DFT results

Te0.71Sn0.15Ge0.14 glass / r²SCAN+rVV10 (remark: a learned potential made the glass) / vibrational specific heat (harmonic, T = 500 K) 0.208 J/g·K / vibrational specific heat (harmonic, T = 600 K) 0.209 J/g·K
silicon zirconium aluminum calcium oxynitride glass (Zr/(Si+Zr+Al+Ca) = 0.17, Al/(Si+Zr+Al+Ca) = 0.09, Ca/(Si+Zr+Al+Ca) = 0.07, N/(N+O) = 0.28) / r²SCAN+rVV10 (remark: a learned potential made the glass) / vibrational specific heat (harmonic, T = 100 K) 0.214 J/g·K / vibrational specific heat (harmonic, T = 150 K) 0.348 J/g·K / vibrational specific heat (harmonic, T = 200 K) 0.461 J/g·K / vibrational specific heat (harmonic, T = 250 K) 0.556 J/g·K / vibrational specific heat (harmonic, T = 300 K) 0.633 J/g·K / vibrational specific heat (harmonic, T = 400 K) 0.747 J/g·K
amorphous Al76Hf13Zr11 oxynitride with 37% N / r²SCAN+rVV10 (remark: a learned potential made the glass) / vibrational specific heat (harmonic, T = 500 K) 0.668 J/g·K / vibrational specific heat (harmonic, T = 600 K) 0.701 J/g·K
Fe0.61B0.24Zr0.15 glass / r²SCAN (remark: a learned potential made the glass) / vibrational specific heat (harmonic, T = 100 K) 0.221 J/g·K / vibrational specific heat (harmonic, T = 150 K) 0.310 J/g·K / vibrational specific heat (harmonic, T = 200 K) 0.365 J/g·K / vibrational specific heat (harmonic, T = 250 K) 0.400 J/g·K / vibrational specific heat (harmonic, T = 300 K) 0.423 J/g·K / vibrational specific heat (harmonic, T = 400 K) 0.451 J/g·K